Simulation summary

Within LDA, IrCu intermetallic (C2/m, No. 12) is found to have a density of states within about 0.2 eV of the Fermi level of 1.082 states/eV per atom.
Within HSE06, tantalum gallium aluminum carbide (Ta4GaAlC2) (P-6m2, No. 187) is found to have a density of states within about 0.2 eV of the Fermi level of 0.286 states/eV per atom.